We ran GGA-PBEsol on potassium tantalate (space group Pm-3m, No. 221) (cubic perovskite, ideal tensile test along [110], cell free to relax under zero stress in the other components) (remark: not checked against measurements; in r2SCAN an instability sets in before the peak) and found that its engineering tensile strain at the peak stress is 37.5 %. We ran LAK ΔSCF on r2SCAN geometries on an O atom (neighbours Ga at 1.85 Å (which has 4 O), Ga at 1.89 Å (4 O), Ga at 2.05 Å (5 O); 2.8 Å from the defect) at an O vacancy (charge +2; the missing O was bonded to 1 In and 2 Ga; nearest metals In at 2.1 Å, Ga at 2.2 Å, Ga at 2.4 Å, Ga at 3.0 Å and Ga at 3.7 Å) in amorphous ternary oxide containing indium and gallium in a mole ratio of 1 to 2 (remark: not checked against measurements; a learned potential made the glass; includes a lasting rearrangement of the glass; without the cell's charged background, about 0.2 eV higher per unit of positive charge) and found that its core-level O 1s binding-energy shift (relative to its element's mean in the defect-free film) is 0.32 eV. When a complex of a Li-on-Be substitution and an interstitial H atom (Li_Be–H_i) in α-beryllium oxide (ground-state structure at each charge state q) is calculated with r²SCAN (remark: the pair may not be bound; not checked against measurements), the transition level above valence band (0/-2) is 5.49 eV, the pressure coefficient of the transition level's height above the valence band (0/-2) is 18 meV/GPa and the pressure coefficient of the transition level's depth below the conduction band (0/-2) is 32 meV/GPa. We ran HISS on an Al-on-Sn substitution (Al_Sn) in rutile tin dioxide (total magnetization (μB): 1 for q = 0, 0 for q = -1) (remark: the carrier changes its orbital on the way; such barriers missed their lab check, and real ones can be far lower) and found that its classical capture barrier from the configuration-coordinate curves (electron capture at charge 0) is 0.24 eV, its Marcus capture barrier (electron capture at charge 0) is 0.25 eV and its Marcus capture barrier (hole capture at charge -1) is 0.00 eV.